Q: What does DD-PBE0 on HSE06 geometries give for Ga replacing Ti (Ga_Ti) in rutile (TiO2) (charge +1, spin 1, about Cs symmetry, nucleus: Ti with 6 O at 1.83 to 2.13 Å, 2.12 Å from the atom with the most spin)?
A: The isotropic ⁴⁷Ti hyperfine coupling a is 2.85 MHz, the axial ⁴⁷Ti hyperfine coupling b (A∥ = a + 2b) is -0.07 MHz, the quadrupole coupling eQVzz/h of ⁴⁷Ti is 15.9 MHz and the net spin on the atom (in its Voronoi cell) is -0.036 electrons.